First-principles data

[r²SCAN+rVV10] bare (111)-oriented aluminum surface, surface Al atom (bonded to 7 Al, and to 2 O of the adsorbate; 0.1 Å above the adsorbate-free surface's top heavy atom; one of 2 alike) beside reacted O3 (split into 3 × O (on Al)), coverage = 0.91/nm2 (remark: other products may be lower): shortest Al–Al bond length = 2.75 Å, maximum bond distance r_max(Al–Al) = 2.99 Å, Al–O bond length to the adsorbate = 1.82 Å